DFT results

BEEF-vdW on rev-vdW-DF2 geometries run on bare (100)-oriented copper surface, ordered monolayer of the carboxylic acid C8H8O2 (R-COOH → RCOO* + ½ H2, R = benzyl) (remark: this kind of calculation missed its lab check) finished: most stable coverage by energy per molecule (among 3.94, 4.51 and 5.26) = 3.94 molecules/nm²
r²SCAN+rVV10 on rev-vdW-DF2 geometries run on bare rutile TiO2(110), ordered monolayer of the phosphonic acid C11H25O3P (R-PO(OH)2 → RPO3H* + H*, R = undecyl, H* on a surface anion) (remark: this kind of calculation missed its lab check; sensitive to the slab's thickness; at one density or more, not every molecule is bonded to the surface; at one density or more, protons moved, so the layer isn't quite the equation's product) finished: most stable coverage by energy per molecule (among 2.61, 3.49 and 5.23) = 2.61 molecules/nm²
r²SCAN+rVV10 on rev-vdW-DF2 geometries run on bare (0001)-oriented ruthenium surface, ordered monolayer of the phosphonic acid C12H27O3P (R-PO(OH)2 → RPO3H* + ½ H2, R = dodecyl) (remark: this kind of calculation missed its lab check) finished: most stable coverage by energy per molecule (among 3.17, 3.97 and 4.54) = 4.54 molecules/nm²
BEEF-vdW on rev-vdW-DF2 geometries run on bare (111)-oriented rhodium surface, ordered monolayer of C6H6O (R-OH → RO* + ½ H2, R = phenyl) (remark: this kind of calculation missed its lab check; at one density or more, a ring has leant over, and binds through its carbons) finished: most stable coverage by energy per molecule (among 3.22, 4.02 and 4.6) = 4.02 molecules/nm²